* orthorhombic Fr2Ni3S4 (space group Fmmm), neutral francium-site vacancy (VFr), 36-atom supercell: HSE06 hybrid DFT (remark: doubtful: the run may have ended in a false, metastable or unconverged electronic or spin state) calculated largest eigenvalue gap in the neighborhood of the Fermi level 2.240 eV, calculated ε(lowest unoccupied) − ε(highest occupied) 0.000 eV
* monoclinic Sc6Zn2CS (space group C2/m): vdW-DF3-opt2 average volume per atom 18.6 Å^3/atom
* LiLa2FeO6 (space group R-3), In substituting for Li, 1 in 4: r2SCAN+rVV10 (remark: not the ground state) substitutional energy 1.19 eV
* LaScCu2Ni2 (space group P-3m1): HSE06 hybrid DFT calculated energy gap 0.00 eV
* orthorhombic LaGaSbBi (space group C2221): r2SCAN meta-GGA calculated ε(lowest unoccupied) − ε(highest occupied) 0.000 eV
* (1 0 0) tetragonal BaMgAg surface (space group P4/nmm), thickness t = 4.7 Å: r2SCAN meta-GGA electron work function 2.19 eV
* orthorhombic Sr2AuAg3Al4 (space group C222), substitutional indium on the aluminum site (InAl) (site 2 of 3), substituted fraction x = 1/12: SevenNet-0 (machine-learned potential) substitutional energy -0.11 eV
* hexagonal MgRu6As4 (space group P-6m2): GGA-PBEsol density of electronic states g(E) within roughly 0.4 eV on either side of the Fermi level 0.646 states/eV per atom
* Ge2ZrF8 (space group C2/m), sheet, 2 layers: r2SCAN+rVV10 (remark: doubtful) electron effective mass 4.35 m0
* tetragonal MgY2CoC (space group P4/mmm), substitutional manganese on the cobalt site (MnCo), substituted fraction x = 1/6: HSE06 hybrid DFT density of electronic states g(E) within roughly 0.4 eV on either side of the Fermi level 0.379 states/eV per atom
* tetragonal Mg3Si2 (space group P4/mbm), neutral krypton interstitial defect (Kr_i), supercell size: 40 atoms, chemical potential limit: Si-rich: DFT-LDA (remark: doubtful: it includes the strain energy of another functional's geometry) formation energy E_f 3.48 eV
* tetragonal HfCoGe (space group P4/nmm), neutral germanium-site vacancy (VGe), 24-atom supercell: TPSS density of electronic states g(E) within roughly 0.4 eV on either side of the Fermi level 0.670 states/eV per atom
* orthorhombic NiPt (space group Pmc21), substitutional copper on the nickel site (CuNi) (next to 6 Ni and 6 Pt), substituted fraction x = 1/12: HSE06 hybrid DFT density of electronic states g(E) within roughly 0.4 eV on either side of the Fermi level 0.319 states/eV per atom, spin polarisation in the vicinity of the Fermi level -24.89 %, total spin moment per cell 16.17 μB, maximum spin magnetic moment on a single atom 1.352 μB
* triclinic TiCoNi4Al4 (space group P1), neutral nickel-site vacancy (VNi) (next to 6 Al and 2 Ti), 30-atom supercell: BEEF-vdW density of electronic states g(E) within roughly 0.4 eV on either side of the Fermi level 0.575 states/eV per atom
* rhombohedral TaSe2H (space group R3m): DFT-LDA calculated largest eigenvalue gap in the neighborhood of the Fermi level 1.492 eV, calculated ε(lowest unoccupied) − ε(highest occupied) 1.492 eV
* tetragonal BaPd2P4 (space group I4/mmm): HISS+SOC calculated energy gap 0.00 eV
* orthorhombic Zr2Ir3PtSi4 (space group C222), substitutional hafnium on the zirconium site (HfZr), substituted fraction x = 1/6: HSE06 hybrid DFT substitutional energy 0.41 eV
* CrRh2Te4 (space group C2/m), (001) surface, 17.8 Å film: GGA-PBEsol electron work function 4.78 eV
* orthorhombic NbTa6W2 (space group Immm): MACE-MPA-0 (machine-learned potential) bulk modulus K 232 GPa
* tetragonal Mg5GaSn (space group P4/mmm): DFT-LDA density of electronic states g(E) within roughly 0.4 eV on either side of the Fermi level 0.322 states/eV per atom
* rhombohedral MnRuFeGa (space group R3m), neutral antisite iron on the gallium sublattice (FeGa), 32-atom supercell: GGA-PBEsol (remark: doubtful) density of electronic states g(E) within roughly 0.4 eV on either side of the Fermi level 0.700 states/eV per atom, spin polarisation in the vicinity of the Fermi level 0.59 %, total spin moment per cell 4.827 μB, maximum spin magnetic moment on a single atom 2.720 μB
* (1 0 0) orthorhombic Ti3TaW4 surface (space group Cmm2), thickness t = 6.3 Å: HSE06 hybrid DFT density of electronic states g(E) within roughly 0.2 eV on either side of the Fermi level 0.835 states/eV per atom
* monoclinic Cd2ZnTe3 (space group C2): HSE06 hybrid DFT shortest interatomic contact 2.676 angstrom
* tetragonal LiAgCl2 (space group I-42d), substitutional sulfur on the chlorine site (SCl), substituted fraction x = 1/16: DFT-LDA (remark: doubtful: it includes the strain energy of another functional's geometry) substitutional energy 2.19 eV
* tetragonal Nb5In (space group P4/mmm): HSE12 density of electronic states g(E) within roughly 0.4 eV on either side of the Fermi level 0.614 states/eV per atom
* K4BeP2 (space group R-3m), (11-20) surface, 5.5 Å film: HSE06 hybrid DFT γ_surf 0.25 J m⁻²
* monoclinic CsAuI4O12 (space group C2), substitutional nitrogen on the oxygen site (NO) (site 3 of 6), dopant: N, 2.78%: HSE06 hybrid DFT unit-cell parameter a 14.08 angstrom, b 5.975 angstrom, c-axis length 8.432 angstrom, average bond length at the dopant site (2 nearest neighbors) 1.987 angstrom, volume change per atom 0.663 %
* (0 1 0) monoclinic La2PdNiCu surface (space group P21/m), thickness t = 8.3 Å: HSEsol calculated energy gap 0.00 eV
* cubic HfIrCoGa (space group F-43m): GGA-PBEsol unit-cell parameter a 6.140 angstrom, calculated density 14.33 g/cm3, average nearest-neighbor distance 2.659 angstrom, average bond length from Ir to its 8 closest atoms 2.659 angstrom
* wolframite-type FeMoO4 (space group P2/c): GGA-PBEsol polycrystalline longitudinal sound velocity 6.697 km/s, polycrystalline transverse sound velocity 3.246 km/s, Debye temperature from elastic constants 495.4 K
* monoclinic Mn2Au4Pd3 (space group C2/m): r2SCAN+rVV10 (remark: not the ground state) net magnetic moment μ 1.00 μB/atom
* orthorhombic Y2FeIr4P3 (space group C222), substitutional gold on the iridium site (AuIr) (site 2 of 3), substituted fraction x = 1/12: MACE-MPA-0 (machine-learned potential) substitutional energy 1.60 eV